Calculations on MnGe5As2 [#156] with r2SCAN yield a largest site-resolved magnetic moment of 3.81 Bohr magnetons, a net magnetization of 0.00 T, a modulus of the electron spin polarization P(EF) of 0.0 % and a lowest energy among non-FM spin configurations, referenced to FM of -263 meV per magnetic atom.
With PBEsol+DMFT at 600 K with a fixed double counting, paramagnetic, we obtain for hexagonal MnCoGe [#194] (double counting: fixed, kelvin: 600) a DMFT-calculated electronic gap of the paramagnet of 0.0 eV, a largest persistent on-site moment along one axis in the paramagnetic DMFT solution of 3.1 Bohr magnetons and a largest DMFT instantaneous on-site magnetic moment (z component) of 3.40 Bohr magnetons.
With r2SCAN, we obtain for Na2MgHg3Tl3 [#193] (nonmagnetic calculation) a heat of formation of -0.1 eV atom⁻¹.
Calculations on SrCo(BO3)2 [#148] (element: Li) with the filling of voids (a learned potential's choice of filling) yield an incorporated Li content x (atoms/f.u.) of 1.
Calculations on Fe3O5(OH) [Cmc21] with r2SCAN+U yield a largest site-resolved magnetic moment of 3.74 Bohr magnetons, a net magnetization of 0.00 T, a modulus of the electron spin polarization P(EF) of 0.0 % and a lowest energy among non-FM spin configurations, referenced to FM of -87 meV per magnetic atom.
Calculations on Cs2ClF [#123] with r2SCAN yield a ρ_calc of 3.68 g/cm3, a decomposition energy (negative if stable) of 72 meV/atom and a cohesive energy per atom of 3.37 eV atom⁻¹.
Calculations on GaMoO3 [C2/m] with r2SCAN+U+rVV10 yield a ρ_calc of 5.96 g/cm3 and a decomposition energy (negative if stable) of 1 meV/atom.
With PBE, we obtain for CsAgPo [#63] a heat of formation of -0.5 eV atom⁻¹.
Calculations on YFe4B4 [#137] with r2SCAN yield a ρ_calc of 6.53 g/cm3, a decomposition energy (negative if stable) of 134 meV/atom, a cohesive energy per atom of 5.54 eV atom⁻¹ and a DOS at the Fermi level of 0.55 per eV per atom.
Calculations on Na2H(OH) [#62] with PBE yield a G-modulus of 11.7 GPa and a modulus of elasticity of 30 GPa.
With G0W0@r2SCAN, we obtain for magnesium alanate (MgAl2H8) [#164] a calculated minimum direct gap minus fundamental gap from G0W0, excluding exciton binding of 0.33 eV.
Calculations on KCON [#167] with r2SCAN+rVV10 yield a ρ_calc of 2.45 g/cm3, a decomposition energy (negative if stable) of -58 meV/atom and a cohesive energy per atom of 5.25 eV atom⁻¹.
Calculations on Mn3TaO6 [P1] with r2SCAN+U yield a heat of formation of -2.5 eV atom⁻¹.
Calculations on Cs3AgC4 [#166] with r2SCAN yield a total magnetic moment per atom of 0.0 μB/atom.
With r2SCAN+rVV10, we obtain for CdPtF6 [R-3] a ρ_calc of 6.59 g/cm3, a decomposition energy (negative if stable) of -78 meV/atom and a cohesive energy per atom of 3.53 eV atom⁻¹. As measured, CdPtF6 (R-3) has a density of 6.28 g/cm³ (LiSbF6 type, powder).
Calculations on Li2ZrWO6 [#146] with r2SCAN yield a total magnetic moment per atom of 0.0 μB/atom.